[DFT-HSE06] BaSr3Ti2O8 (space group Amm2, No. 38): volume = 13.9 Å³/atom
[DFT-HSE06] lead monoselenide (PbSe) (space group Cmcm, No. 63): calculated electronic band gap = 1.23 eV [lab value: PbSe (phase not stated): band gap = 0.26 eV (300 K, thermal band gap)]
[DFT-r2SCAN] LiFeIr2 (space group Fm-3m, No. 225): formation energy from the elements = -0.16 eV/atom
[DFT-r2SCAN] NaLa(O2)2 (space group P-1): shear modulus G = 38 GPa, elastic modulus (E) = 99 GPa